Computed values

Si (silicon), gold in an interstitial position, charge 0, spin 1/2, about Td symmetry, nucleus: Si with 4 Si at 2.35 to 2.36 Å, 4.55 Å from the atom with the most spin, mean of 12 alike | PBEsol on HSE06 geometries (remark: this charge is never the stable one; probably depends on the cell's size) | spin density integrated over the atom's Voronoi cell 0.010 electrons